{"compound": "hydroxylated wurtzite ZnO(0001), with 5.6 bridging OH per nm²", "system": "surface Zn atom (bonded to 4 O; 1.3 Å below the adsorbate-free surface's top heavy atom; one of 3 alike) beside reacted ZnEt2 (split into C2H5Zn (on O) and C2H5 (on Zn)), coverage 0.92 per nm²", "method": "r2SCAN on r2SCAN+rVV10 geometries", "remark": "the slab has an unscreened polarization field; other products may be lower", "ground-state partial charge on Zn from Bader analysis [e]": 1.29, "Q_Bader of Zn (final state, incl. core-hole charge) [e]": 1.84, "full span of initial-state Zn 2p3/2 XPS shifts within the set of like atoms (highest − lowest) [eV]": 0.11}